Computed values

- germanium-I(001) surface, d<sub>slab</sub> = 8.6 Å, hydrogen termination: GGA-PBE z<sub>max</sub> − z<sub>min</sub> of the non-H nuclei in the slab 7.075 angstrom, d<sub>min</sub> (non-H atoms only) 2.469 angstrom
- hexagonal diamond silicon(0001) surface (P6<sub>3</sub>/mmc, #194), d<sub>slab</sub> = 9.5 Å, hydrogen termination: GGA-PBE z<sub>max</sub> − z<sub>min</sub> of the non-H nuclei in the slab 7.106 angstrom, d<sub>min</sub> (non-H atoms only) 2.355 angstrom
- zinc-blende Si<sub>0.5</sub>Ge<sub>0.5</sub>(110) surface, d<sub>slab</sub> = 9.9 Å, hydrogen termination: r²SCAN z<sub>max</sub> − z<sub>min</sub> of the non-H nuclei in the slab 7.783 angstrom, d<sub>min</sub> (non-H atoms only) 2.383 angstrom
- 3C-SiC (F-43m), (110) surface, 9.2 Å film, hydrogen-capped: GGA-PBEsol z<sub>max</sub> − z<sub>min</sub> of the non-H nuclei in the slab 7.678 angstrom, d<sub>min</sub> (non-H atoms only) 1.868 angstrom
- SnSi<sub>5</sub>(11-20) surface (P3m1, #156), d<sub>slab</sub> = 6.0 Å, hydrogen termination: GGA-PBE z<sub>max</sub> − z<sub>min</sub> of the non-H nuclei in the slab 4.302 angstrom, d<sub>min</sub> (non-H atoms only) 2.355 angstrom
- SnGe (F-43m), (110) surface, 10.8 Å film, hydrogen-capped: GGA-PBEsol z<sub>max</sub> − z<sub>min</sub> of the non-H nuclei in the slab 8.558 angstrom, d<sub>min</sub> (non-H atoms only) 2.623 angstrom
- cubic diamond (carbon), (111) facet, d<sub>slab</sub> = 16.4 Å, hydrogen termination: GGA-PBEsol z<sub>max</sub> − z<sub>min</sub> of the non-H nuclei in the slab 14.84 angstrom, d<sub>min</sub> (non-H atoms only) 1.530 angstrom
- SnSi<sub>2</sub>Ge<sub>3</sub>(11-20) surface (P3m1, #156), d<sub>slab</sub> = 8.1 Å, hydrogen termination: r²SCAN z<sub>max</sub> − z<sub>min</sub> of the non-H nuclei in the slab 6.460 angstrom, d<sub>min</sub> (non-H atoms only) 2.386 angstrom
- ordered Sn<sub>0.25</sub>Si<sub>0.25</sub>Ge<sub>0.5</sub>(11-20) surface (P3m1, #156), d<sub>slab</sub> = 4.1 Å, hydrogen termination: GGA-PBEsol z<sub>max</sub> − z<sub>min</sub> of the non-H nuclei in the slab 2.099 angstrom, d<sub>min</sub> (non-H atoms only) 2.401 angstrom
- ordered Si<sub>0.5</sub>Sn<sub>0.5</sub>(0001) surface (R-3m, #166), d<sub>slab</sub> = 20.6 Å, hydrogen termination: DFT-LDA z<sub>max</sub> − z<sub>min</sub> of the non-H nuclei in the slab 17.68 angstrom, d<sub>min</sub> (non-H atoms only) 2.331 angstrom